Simulation summary

ωB97X-D3(BJ) run on the transition state of the gas-phase reaction CoCp(CO)2 + Si(OH)4 → Co(OSi(OH)3)(CO)2 + CpH, triplet path; second reactant: a molecular model of a silanol, in a model with no Si-H; surface modeled: silica finished: distance between the H and C atoms of the bond being made = 1.31 Å, Mayer bond order of the developing hydrogen–carbon bond = 0.57
ωB97X-D3(BJ) run on transition state of the gas-phase silylation Pt(CH3)3Cp + SiH4 → Pt(SiH3)(CH3)3 + CpH, via the spin-singlet route finished: distance between the H and C atoms of the bond being made = 1.53 Å, Mayer bond order of the developing hydrogen–carbon bond = 0.39
ωB97X-D3(BJ) run on transition state for the gas-phase addition reaction RuO4 + CH3OH → RuO2(OHCH2O)(OH), via the spin-singlet route (remark: spin-contaminated) finished: H-C distance (breaking bond) = 1.26 Å, Mayer bond order of the breaking H–C bond = 0.67, distance between the H and O atoms of the bond being made = 1.31 Å, Mayer bond order of the developing hydrogen–oxygen bond = 0.35, distance between the C and O atoms of the bond being made = 2.91 Å, Mayer bond order of the developing carbon–oxygen bond = 0.04
ωB97X-D3(BJ) run on saddle point for the gas-phase Ga(CH3)3 + HCOOH → Ga(HCOO)(CH3)2 + CH4 protonolysis reaction, via the spin-singlet route finished: distance between the H and C atoms of the bond being made = 1.44 Å, Mayer bond order of the developing hydrogen–carbon bond = 0.44
ωB97X-D3(BJ) run on reactant complex of the gas-phase protolysis IrCp(CO)2 + HCOOH → Ir(HCOO)(CO)2 + CpH, spin-zero state finished: H–C distance (bond formed in the reaction) = 3.07 Å, H-C Mayer bond order (bond formed by the reaction) = 0.02
ωB97X-D3(BJ) run on saddle point for the gas-phase Al(CH3)3 + N2H4 → Al(NH2NH)(CH3)2 + CH4 protonolysis reaction, via the spin-singlet route finished: distance between the H and C atoms of the bond being made = 1.42 Å, Mayer bond order of the developing hydrogen–carbon bond = 0.45
ωB97X-D3(BJ) run on transition state of the gas-phase reaction HfCpCl3 + Si(OOH)(OSiH3)3 → Hf(OOSi(OSiH3)3)Cl3 + CpH, singlet path; second reactant: a molecular model of a hydroperoxide; surface modeled: silica (remark: another of the model's groups binds in the highest saddle, which may lie too low) finished: distance between the H and C atoms of the bond being made = 1.39 Å, Mayer bond order of the developing hydrogen–carbon bond = 0.47
ωB97X-D3(BJ) run on transition state of the gas-phase silylation Ir(CH2CHCHCH2)Cp + SiH4 → Ir(CH2CHCHCH2)(SiH3) + CpH, step 1 of the 2-step singlet mechanism finished: H–C distance (bond formed in the reaction) = 2.63 Å, H-C Mayer bond order (bond formed by the reaction) = 0.00
ωB97X-D3(BJ) run on product complex of the gas-phase silylation Rh(CH2CHCHCH2)Cp + SiH4 → Rh(CH2CHCHCH2)(SiH3) + CpH, spin-zero state finished: H–C distance (bond formed in the reaction) = 1.10 Å, H-C Mayer bond order (bond formed by the reaction) = 0.95
ωB97X-D3(BJ) run on precursor complex for gas-phase conversion of Al(CH3)3 and HOSiH2OSiH2OH into Al(OSiH2OSiH2OH)(CH3)2 and CH4, singlet; second reactant: a molecular model of a pair of neighbouring silanols; surface modeled: silica finished: H–C distance (bond formed in the reaction) = 3.03 Å, H-C Mayer bond order (bond formed by the reaction) = 0.00
ωB97X-D3(BJ) run on the reactant complex of the gas-phase protolysis Ir(EtCp)(cod) + HCOOH → Ir(HCOO)(cod) + EtCpH, singlet; EtCpH: 1-ethylcyclopentadiene, cod: 1,5-cyclooctadiene finished: H–C distance (bond formed in the reaction) = 2.87 Å, H-C Mayer bond order (bond formed by the reaction) = 0.00
ωB97X-D3(BJ) run on intermediate of the gas-phase silylation Rh(C2H4)2Cp + SiH4 → Rh(C2H4)2(SiH3) + CpH, S = 0, its only reacting bonds being the original Rh–C and the newly formed Rh–Si finished: H–C distance (bond formed in the reaction) = 2.49 Å, H-C Mayer bond order (bond formed by the reaction) = 0.00